Calculated properties

Within one-shot HSE06 on r2SCAN+rVV10 orbitals and geometries, a free-standing (111) film of 5 cation layers cut from monoclinic (P21/c) ZrO2 (with 2 × (O replaced by 2 F) on each face per 49 Å² cell) (remark: not checked against measurements; the k-mesh can miss a band edge) is found to have an E_vac − E_VBM averaged over both surfaces of 9.22 eV, an electron affinity χ (two-surface average) of 3.73 eV and a computed band-gap energy (counting any surface states) of 5.49 eV.
Within r2SCAN+rVV10, a freestanding (010)-oriented HfO2 thin film 6 cation layers thick, cut from the ferroelectric orthorhombic Pca2_1 phase (polar axis along c, 1 O per surface replaced by 2 F each, per 26 Å² cell) (remark: the same calculation in HSE06 missed its lab check; the k-mesh can miss a band edge) is found to have an ionisation energy from the bulk band edge (mean of both faces) of 9.09 eV.
Within one-shot HSE06 on r2SCAN+rVV10 orbitals and geometries, a free-standing Hf0.5Zr0.5O2 slab (parent phase: monoclinic P21/c, orientation: (110), cation layers: 10) (Hf and Zr alternating from plane to plane, clean and uncapped) (remark: this method missed its lab check; the k-mesh can miss a band edge) is found to have a bulk-referenced IP of the surface with the higher vacuum energy of 6.92 eV and an ionization energy (IE) from the bulk VBM to the lower of the two faces' vacuum levels of 6.84 eV.